Simulation summary

HSE06-D3(BJ)//r2SCAN+rVV10 with a CCSD(T) cluster correction gives the etch step (*O)3SiF + HF(g) + H2O(g) → (*O)2SiF2 + *OH + H2O(g) (HF breaking the Si-O back bond, with H2O as the proton's relay; biaxially strained by -2%) on α-cristobalite SiO2(101) with 4.9 single silanols per nm² (1.57 nm² cell) (remark: not checked against measurements) a co-adsorption energy of both molecules before reaction (negative if bound) of -1.14 eV, a reaction energy (from the separated reactants to the separated products) of 0.35 eV and a reaction energy (from the separated reactants to the adsorbed products, before desorption) of -0.33 eV.
HSE06-D3(BJ)//r2SCAN+rVV10 gives the etch step (*Ge)2(*GeH)Ge(SH) + HF(g) + H2O(g) → (*Ge)2GeF(SH) + *GeH2 + H2O(g) (HF breaking the Ge-Ge dimer bond, with H2O as the proton's relay) on germanium (100)-(2×1) whose dimers each hold one SH and one hydrogen, with all SH on the same side of the row (at a site where one Ge atom starts bonded to S at 2.26, Ge at 2.45, Ge at 2.46, Ge at 2.50 Å, 1.28 nm² cell) (remark: not checked against measurements) a co-adsorption energy of both molecules before reaction (negative if bound) of -1.05 eV, a reaction energy (from the separated reactants to the separated products) of -0.21 eV, a reaction energy (from the separated reactants to the adsorbed products, before desorption) of -0.52 eV and a desorption energy of the gaseous product of 0.31 eV.